Simulation summary

| Compound | Theory | Remark | Result |
|---|---|---|---|
| single Cu atom adsorbed at a close-packed step of Ir(100) | r²SCAN+rVV10 | this method missed its lab check on barriers | migration barrier on the upper terrace, by hopping 0.724 eV; step-edge diffusion barrier (hopping along the step's foot) 0.613 eV; hopping barrier for interlayer transport down the step, measured from the upper-edge site 0.964 eV; ΔE<sub>ES</sub> for the hopping mechanism, E<sub>TS</sub>(descent) − E<sub>TS</sub>(terrace) 0.245 eV |
| a single Cu adatom at a B step (with a triangular microfacet), with Zn in every second site of its edge, of Cu(111) | RPBE | the same calculation in r2SCAN+rVV10 missed its lab check on barriers; the added element's arrangement is assumed | migration barrier on the upper terrace, by hopping 0.051 eV; step-edge diffusion barrier (hopping along the step's foot) 0.319 eV; hopping barrier for interlayer transport down the step, measured from the upper-edge site 0.438 eV; ΔE<sub>ES</sub> for the hopping mechanism, E<sub>TS</sub>(descent) − E<sub>TS</sub>(terrace) 0.362 eV; push-out barrier for step descent, from the upper edge 0.130 eV; E<sub>ES</sub> (exchange), descent saddle relative to terrace saddle 0.055 eV |
| isolated Ir adatom on Ru(0001) at an A step (square microfacet) | RPBE | the same calculation in r2SCAN+rVV10 missed its lab check on barriers | migration barrier on the upper terrace, by hopping 0.607 eV; step-edge diffusion barrier (hopping along the step's foot) 1.113 eV; hopping barrier for interlayer transport down the step, measured from the upper-edge site 0.812 eV; ΔE<sub>ES</sub> for the hopping mechanism, E<sub>TS</sub>(descent) − E<sub>TS</sub>(terrace) 0.191 eV; push-out barrier for step descent, from the upper edge 0.544 eV; E<sub>ES</sub> (exchange), descent saddle relative to terrace saddle -0.077 eV |
| single Mo atom adsorbed at a close-packed step of Rh(100) | r²SCAN+rVV10 | this method missed its lab check on barriers; the program warned about an electronic state; the slab's magnetism may be an artefact | migration barrier on the upper terrace, by hopping 1.324 eV; step-edge diffusion barrier (hopping along the step's foot) 0.993 eV; hopping barrier for interlayer transport down the step, measured from the upper-edge site 1.763 eV; ΔE<sub>ES</sub> for the hopping mechanism, E<sub>TS</sub>(descent) − E<sub>TS</sub>(terrace) 0.822 eV; push-out barrier for step descent, from the upper edge 0.498 eV; E<sub>ES</sub> (exchange), descent saddle relative to terrace saddle -0.443 eV |
| Mo adatom at a close-packed step on Mo(110) with Ti at alternate step-edge sites | r²SCAN+rVV10 | this method missed its lab check on barriers; the adatom is metastable, as it's lower once it enters or rearranges the surface; the program warned about an electronic state; the slab's magnetism may be an artefact; the added element's arrangement is assumed | migration barrier on the upper terrace, by hopping 0.708 eV; hopping barrier for interlayer transport down the step, measured from the upper-edge site 2.276 eV; ΔE<sub>ES</sub> for the hopping mechanism, E<sub>TS</sub>(descent) − E<sub>TS</sub>(terrace) 1.815 eV; push-out barrier for step descent, from the upper edge 0.710 eV; E<sub>ES</sub> (exchange), descent saddle relative to terrace saddle 0.249 eV |